{"compound": "Ni9O10(1 -1 1) surface", "space_group": "P-1, no. 2", "system": "O termination above Ni, O, Ni, O and Ni", "method": "r2SCAN+U", "surface energy [J m-2]": 1.35}
{"compound": "Bi5TiLa3(10-11) surface", "space_group": "P6_3/mcm, no. 193", "system": "a half-occupied layer of TiBi2 termination above La", "method": "r2SCAN+rVV10", "surface energy [J m-2]": 0.92}
{"compound": "RhMg5Y(0 0 1) surface", "space_group": "Cmcm, no. 63", "system": "a half-occupied layer of Mg termination above Mg and Mg", "method": "r²SCAN", "surface energy [J m-2]": 0.96}
{"compound": "SnLa2S5(1 0 0) surface", "space_group": "Pbam, no. 55", "system": "S termination above S and La", "method": "r²SCAN", "surface energy [J m-2]": 0.45}